First-principles data

compound  case  theory  remark  result
planar-constrained hexagonal h-ZnO with 8.33% of the cations replaced by Be  ε_xx = ε_yy = -1% referred to the wurtzite phase's (0001) plane, one SQS realization, Zn₄₄Be₄O₄₈  r2SCAN  the same calculation in HSE06 missed its lab check  calculated electronic band gap (counting any defect levels) 1.6 eV
cerium-doped Hf₀.₅Zr₀.₅O₂ in the polar Pca2_1 phase, Ce on 12.5% of cation sites  (001) film, ε_xx = ε_yy = 0%, single SQS cell (Hf₁₄Zr₁₄Ce₄O₆₄), lowest unconstrained switching pathway found, 32 f.u. switched  HSE06 on r2SCAN+rVV10 geometries  -  calculated electronic band gap (at the transition state) 4.0 eV
α-In₂Se₃-like In₂S₃ homobilayer in AcBbA BcCaB registry (bottom layer tetrahedral side up, top layer tetrahedral side down)  under 1 GPa of vertical compressive stress, atomic planes lettered upward, capitals mark anions  rev-vdW-DF2 with spin-orbit coupling  not checked against measurements; a layer's own planes slip at some shifts, so it may keep its form only by symmetry  calculated electronic band gap 0.9 eV
ZB AlN containing 16.7% gallium and 16.7% gadolinium (cation basis)  fully relaxed Al₃₂Ga₈Gd₈N₄₈ supercell, one special quasi-random structure  r2SCAN  the same calculation in HSE06 missed its lab check; 4f levels left out  calculated electronic band gap (counting any defect levels) 3.2 eV
Ti:HfO₂ in the non-polar Pbcn phase, 12.5% Ti on cation sites  in-plane lattice fixed to the polar phase's (111) plane at +2% biaxial strain, most stable orientation of this phase, one Hf₂₈Ti₄O₆₄ special quasirandom structure  HSE06 on r2SCAN+rVV10 geometries  not checked against measurements  calculated electronic band gap (counting any defect levels) 5.0 eV
polar orthorhombic (Pca21) HfO2 with La on 6.25% of the cation sites and compensating vacancies on 1.56% of the O sites  (111) film at +2% biaxial strain, one quasi-random Hf30La2O63 cell, lowest unconstrained path found for polarization reversal in 32 formula units  HSE06 on r2SCAN+rVV10 geometries  -  calculated electronic band gap (at the transition state) 5.0 eV
Si,Ce-codoped polar orthorhombic HfO₂ (Pca2₁) with 3.12% Si and 3.12% Ce on the cation sites  zero external stress, single Hf₃₀SiCeO₆₄ SQS cell, concerted ferroelectric switching via tetragonal geometry  HSE06 on r2SCAN+rVV10 geometries  the tetragonal structure is distorted  calculated electronic band gap (at the transition state) 4.0 eV
layered hexagonal phase of AlN containing calcium at 8.33% and hafnium at 8.33% of the cation sites, constrained to stay flat  ε_xx = ε_yy = -2% referred to the wurtzite phase's (0001) plane, one SQS realization, Al₄₀Ca₄Hf₄N₄₈  LDA  the same calculation in HSE06 missed its lab check  calculated electronic band gap (counting any defect levels) 1.8 eV
a bilayer of H-MoSTe (S-Mo-Te from the bottom) on H-MoSTe (Te-Mo-S from the bottom) in AbA CbC stacking  sites lettered from the bottom, anions in capitals  HSE06 on r2SCAN+rVV10 geometries  not checked against measurements  calculated electronic band gap 0.7 eV
polar Pca2₁ ZrO₂ containing Gd on 12.5% of cation sites together with compensating O-site vacancies on 3.12% of O sites  in-plane lattice fixed to the polar phase's (001) plane at +2% biaxial strain, most stable orientation of this phase, one Zr₂₈Gd₄O₆₂ special quasirandom structure  r2SCAN  not checked against measurements; 4f levels left out  calculated electronic band gap (counting any defect levels) 4.0 eV
antipolar orthorhombic (Pbca) ZrO2 with V on 3.12% of the cation sites and N on 1.56% of the anion sites  stress-free, one quasi-random Zr31VO63N cell  PBEsol  not checked against measurements  calculated electronic band gap (counting any defect levels) 2.3 eV
layered hexagonal phase of GaN containing zinc at 16.7% and titanium at 16.7% of the cation sites, constrained to stay flat  ε_xx = ε_yy = -2% referred to the wurtzite phase's (0001) plane, one SQS realization, Ga₃₂Zn₈Ti₈N₄₈  r2SCAN  the same calculation in HSE06 missed its lab check  calculated electronic band gap (counting any defect levels) 1.6 eV